DFT results

Formula  System  Functional  Remark  Result
amorphous HfO2 with 6.7 OH/nm²  reaction [C4H4N]* + HfCl4 → Cl* + [C4H4N]HfCl3 at a full inhibitor layer of pyrrole (bound by pyrrole + OH* → C4H4N* + H2O; 3.3 per nm²), less one molecule per cell,, 1.19 nm² slab cell, gas phase at 10 Pa  transition-state theory on HSE06-D3(BJ)//r²SCAN+rVV10  not checked against measurements; in the adsorbed product the ligand only bridges to the surface; one patch of a glass that a learned potential made; the separated products may be too high; with estimated vibrations  Arrhenius activation energy of desorption of the gaseous product (250 °C) 1.04 eV; log10 of the rate constant of desorption of the gaseous product in s⁻¹ (250 °C) 8.5
amorphous indium gallium zinc oxide with an atomic ratio of In:Ga:Zn = 4:1:1  In atom (bonded to 6 O; 3.60 Å from the defect) at interstitial H (charge -1; as H on metal; nearest metals In at 1.9 Å, In at 2.1 Å, In at 2.9 Å, In at 3.0 Å and Zn at 3.4 Å)  r2SCAN  not checked against measurements; a learned potential made the glass; usually not the lowest form at this charge; without the cell's charged background, about 0.2 eV higher per unit of positive charge; with the core hole its sign may differ  initial-state In 1s binding-energy shift (relative to its element's mean in the defect-free film) -0.08 eV; initial-state In 1s binding-energy shift (relative to the same atom without the defect) -0.46 eV
TiO2:Al,Ta (rutile, 1 Al_Ti + 1 Ta_Ti in 8 f.u.)  single-domain epitaxial (001) film at 0 K, biaxial strain of +2%, fixed cell, most stable of the arrangements tested, Cm phase, ideal rutile frame with a ≤ b  r²SCAN+rVV10 with PBEsol's Born charges and ε∞  this method missed its lab check; the cell is polar, so this may be a frozen ferroelectric's response; undoped rutile TiO2 comes out much too soft  permittivity between fields of ±1 MV/cm (normal to the film) 93.3; polarization induced by 1 MV/cm (normal to the film, in the stiffer sense) 7.96 μC/cm²; energy density stored at 1 MV/cm (normal to the film, in the stiffer sense) 3.92 J/cm³
initially clean Pt(111) after adsorption of 5.0 Cl atoms per nm²  reaction HCl(g) → Cl(surface) + 1/2 H2(g), A = 0.80 nm² per surface cell  rev-vdW-DF2//r²SCAN+rVV10  r2SCAN+rVV10 missed its lab check; r2SCAN+rVV10's magnetism here may be an artefact  mean reaction energy (from zero up to this coverage) -0.51 eV
gaseous HfClBr2  name: dibromochlorohafnium  ωB97X-D3(BJ)  -  harmonic wavenumber (mode 1 of 6 in ascending order) 44 cm-1; harmonic wavenumber (mode 2 of 6 in ascending order) 56 cm-1; harmonic wavenumber (mode 3 of 6 in ascending order) 74 cm-1; harmonic wavenumber (mode 4 of 6 in ascending order) 249 cm-1; harmonic wavenumber (mode 5 of 6 in ascending order) 285 cm-1; harmonic wavenumber (mode 6 of 6 in ascending order) 390 cm-1
CH2 adsorbed on bare anatase TiO2(101)  coverage 0.86 per nm², intact  HSE06-D3//r²SCAN+rVV10  not checked against measurements  adsorption energy (negative if bound) -3.19 eV
α-AlF3(01-12), six-coordinated site  ligand transfer F* + BCl3 → Cl* + BFCl2, which hands Cl to a top Al atom (originally bonded to 6 F; already with 2 Cl in place of as many F), A = 1.92 nm² per surface cell  rev-vdW-DF2//r²SCAN+rVV10  r2SCAN+rVV10 missed its lab check on barriers; a higher saddle may lie on the way; the barrier may be largely the molecule's release from another site; the product has a lower form  overall barrier (largest rise from any state to a later one, desorption included) 2.79 eV
one hafnium atom on a suspended hexagonal BN single layer containing a double vacancy  in its adsorbed configuration  r²SCAN+rVV10  this method missed its lab check  distance from the sheet's mid-plane 1.14 Å